First-principles data

Task: estimate the MS0 result for a (11$\bar{2}$0) slab of Zr$_{2}$Zn$_{2}$GaAl (thickness t ≈ 8 Å).
Answer: electronic DOS in a window of about ±0.2 eV centered on the Fermi energy 0.560 states/eV per atom

Task: estimate the BLYP result for neutral Ca on the Ru site (Ca$_{\mathrm{Ru}}$) in CaRu$_{2}$O$_{6}$ (P$\bar{3}$1m) (pure-element reservoirs, 27-atom supercell) (remark: doubtful: it includes the strain energy of another functional's geometry).
Answer: ΔE$_{f}$ -1.71 eV

Q: What does DFT-PBEsol give for an Er-on-Si substitution (Er$_{\mathrm{Si}}$) (site 1 of 2) in keatite (SiO$_{2}$) (1 in every 12 substituted)?
A: The theoretical maximum gap around the Fermi energy is 4.732 eV and the theoretical HOMO-LUMO gap is 0.410 eV.
In the lab, undoped SiO2 (α-quartz, P3121) shows a band gap of 8.9 eV.

Q: What does DFT-HSE06 give for a ScTa$_{2}$Ru(010) slab (Immm) (t$_{film}$ = 9.0 Å) (remark: doubtful: it includes the strain energy of another functional's geometry)?
A: The surface formation energy is 2.22 J/m^2.

Q: What does HSE12s give for Mn substituting for Ir (next to 12 Ir) in Ir7Ni (Fm-3m) (1 in 28) (remark: doubtful: the run may have ended in a false, metastable or unconverged electronic or spin state)?
A: The electronic DOS in a window of about ±0.4 eV centered on the Fermi energy is 0.540 states/eV per atom, the spin polarization near E$_{F}$ is -8.15 %, the cell spin magnetic moment is 13.12 Bohr magnetons and the largest on-site spin moment is 4.306 Bohr magnetons.

Task: estimate the PET-OMat-S (machine-learned potential) result for TaMoW2B2 (Cmmm).
Answer: v$_{t}$ (polycrystal) 3.268 km s⁻¹ and Θ$_{D}$ (elastic) 463.5 K

Task: estimate the r2SCAN+SOC result for Ge substituting for Ga (site 1 of 5) in Ba2CuGa7 (Cmm2) (1 in 21) (remark: doubtful).
Answer: electronic DOS in a window of about ±0.4 eV centered on the Fermi energy 0.317 states/eV per atom

Task: estimate the DFT (LDA) result for a (100) film of Ba2MgAsSb (about 10 Å thick (on the ordered crystal's own axes)).
Answer: electron affinity 3.05 eV

Task: estimate the HSEsol result for Ga substituting for Ti in TiCu2Al (Fm-3m) (1 in 8).
Answer: electronic DOS in a window of about ±0.4 eV centered on the Fermi energy 0.299 states/eV per atom

Q: What does DFT-PBEsol give for neutral Au on the Ag site (Au$_{\mathrm{Ag}}$) in Au$_{5}$Ag$_{4}$Zn$_{4}$ (P$\bar{1}$) (periodic cell with 26 atoms) (remark: doubtful)?
A: The electronic DOS in a window of about ±0.4 eV centered on the Fermi energy is 0.302 states/eV per atom.

Q: What does DFT-PBEsol give for EuI$_{2}$ (Pnma)?
A: The largest on-site spin moment is 6.942 Bohr magnetons.

Q: What does GFN1-xTB (tight binding) give for Ga3AlP2As2 (Fmm2)?
A: The bulk modulus K is 60 GPa.

Task: estimate the rSCAN result for a neutral Li interstitial (Li$_{\mathrm{i}}$) in SrBiO$_{3}$ (R3) (pure-element reservoirs, 30-atom supercell) (remark: doubtful: it includes the strain energy of another functional's geometry).
Answer: ΔE$_{f}$ -1.44 eV

Task: estimate the HISS result for CuPtSb (F$\bar{4}$3m).
Answer: electronic DOS in a window of about ±0.4 eV centered on the Fermi energy 0.369 states/eV per atom

Task: estimate the mTASK result for a BaHfP$_{2}$(11$\bar{2}$0) slab (R$\bar{3}$m) (t$_{film}$ = 7.8 Å).
Answer: electron affinity 1.86 eV

Q: What does DFT-HSE06 give for a neutral Zr vacancy (V$_{\mathrm{Zr}}$) (15-fold site) in Zr$_{3}$AuC (Cmcm) (pure-element reservoirs, 30-atom supercell) (remark: doubtful: it includes the strain energy of another functional's geometry)?
A: The ΔE$_{f}$ is 4.71 eV.